{"compound": "cubic AgAuCaMg", "space_group": "F-43m, no. 216", "method": "HISS", "calculated energy gap [eV]": 0.00}
{"compound": "BaSrAu4Ag2Zn4", "space_group": "C2/m", "method": "HISS", "mean atomic volume [Å³/atom]": 21.8}
{"compound": "orthorhombic NbSi2", "space_group": "Cmcm, no. 63", "system": "+1.2% biaxial strain in the (001) plane", "method": "DFT-PBEsol", "lowest ω_opt(Γ) (< 0 if imaginary) [1/cm]": 99.59}
{"compound": "purple plague (Al2Au)", "space_group": "Fm-3m, no. 225", "system": "-1% biaxial strain in the (111) plane", "method": "DFT-r2SCAN", "lowest ω_opt(Γ) (< 0 if imaginary) [1/cm]": 232.5}
{"compound": "monoclinic Ta2NiO6", "space_group": "C2/m, no. 12", "method": "DFT-HSE06", "formation energy per atom [eV per atom]": -2.55}
{"compound": "tetragonal CdZnBa2", "space_group": "P4/mmm, no. 123", "method": "DFT-HSE06", "lowest ω_opt(Γ) (< 0 if imaginary) [1/cm]": 33.42}
{"compound": "trigonal In4NP2Sb", "space_group": "P3m1, no. 156", "method": "DFT-PBEsol", "remark": "without LO-TO splitting", "highest phonon wavenumber at q = 0 (without LO–TO splitting) [1/cm]": 506}
{"compound": "cubic VAlSr2O6", "space_group": "Fm-3m, no. 225", "method": "DFT-PBEsol", "lowest ω_opt(Γ) (< 0 if imaginary) [1/cm]": 106.5, "average electronic part of the relative permittivity": 6.244, "directionally averaged long-wavelength refractive index": 2.499, "birefringence Δn (n_e − n_o)": 0.000}
{"compound": "orthorhombic Nb3TiB4", "space_group": "Pmm2, no. 25", "method": "GAM", "DOS within ~0.2 eV of E_F [states/eV per atom]": 0.241}
{"compound": "tetragonal CuZr2H2", "space_group": "I4/mmm, no. 139", "method": "DFT (LDA)", "mean atomic volume [Å³/atom]": 11.8}
{"compound": "monoclinic Y4AsP2Se", "space_group": "P2/m, no. 10", "system": "-1.5% biaxial strain in the (001) plane", "method": "PET-OMat-S (machine-learned potential)", "mean atomic volume [Å³/atom]": 23.1}
{"compound": "tetragonal AgMgSr", "space_group": "P4/nmm, no. 129", "method": "DFT-HSE06", "remark": "without LO-TO splitting", "highest phonon wavenumber at q = 0 (without LO–TO splitting) [1/cm]": 213}
{"compound": "rhombohedral TiZrSb2", "space_group": "R-3m, no. 166", "method": "PET-OMat-S (machine-learned potential)", "lowest ω_opt(Γ) (< 0 if imaginary) [1/cm]": 115.1}
{"compound": "hexagonal Al5Ru", "space_group": "P-62m, no. 189", "method": "DFT-HSE06", "lowest ω_opt(Γ) (< 0 if imaginary) [1/cm]": 127.7}
{"compound": "orthorhombic Al2ZnNiIr2Zr3", "space_group": "Amm2, no. 38", "method": "DFT-PBEsol", "remark": "doubtful", "λ": 0.446}
{"compound": "In2Al2P3Sb", "space_group": "Amm2", "method": "DFT-r2SCAN", "unit-cell edge length a [angstrom]": 4.149, "lattice parameter b [angstrom]": 8.241, "lattice parameter c [angstrom]": 11.74, "mass per unit volume [g/cc]": 4.122, "mean nearest-neighbour (NN) spacing [angstrom]": 2.471}
{"compound": "tetragonal Al2GaAs2Sb", "space_group": "I-4m2, no. 119", "system": "+2.25% uniaxial strain along [100]", "method": "DFT-r2SCAN", "lattice parameter c [angstrom]": 17.35, "mass per unit volume [g/cc]": 4.332, "mean nearest-neighbour (NN) spacing [angstrom]": 2.513, "shortest Al nearest-neighbour distance [angstrom]": 2.484, "maximum first-shell bond length around aluminum [angstrom]": 2.640, "mean transverse normal strain [%]": -0.534}
{"compound": "orthorhombic Pd2MgCa2", "space_group": "Immm, no. 71", "method": "PET-OMAD-S (machine-learned potential)", "mean atomic volume [Å³/atom]": 22.0}
{"compound": "tetragonal AgSr2", "space_group": "I4/mmm, no. 139", "system": "on the lattice of Ba2Ag", "method": "DFT-PBEsol", "(ρλ)_c [10⁻¹⁶ Ω m²]": 16.07}
{"compound": "tetragonal SnZnRb2Te4", "space_group": "I-42m, no. 121", "method": "DFT-PBEsol", "remark": "doubtful", "static k value": 11.9}
{"compound": "Ta4Nb3", "space_group": "P6/mmm", "system": "-1.2% biaxial strain in the (0001) plane", "method": "DFT-r2SCAN", "lattice strain perpendicular to the (0001) planes [%]": 1.036}
{"compound": "tetragonal Ru4V3Zr", "space_group": "P4/mmm, no. 123", "method": "MACE-MPA-0 (machine-learned potential)", "polycrystalline shear modulus in the Voigt-Reuss-Hill approximation [GPa]": 48.26, "polycrystalline Young's modulus (Hill) [GPa]": 132.0, "c11 [GPa]": 290.5, "c12 [GPa]": 156.5, "c13 [GPa]": 148.7, "c33 [GPa]": 150.5}
{"compound": "tetragonal AuTi3", "space_group": "P4/mmm, no. 123", "system": "+2% biaxial strain in the (001) plane", "method": "DFT-r2SCAN", "remark": "without LO-TO splitting", "highest phonon wavenumber at q = 0 (without LO–TO splitting) [1/cm]": 290}
{"compound": "CdCN2", "space_group": "I-42d", "method": "PET-OMat-S (machine-learned potential)", "lowest ω_opt(Γ) (< 0 if imaginary) [1/cm]": 13.31}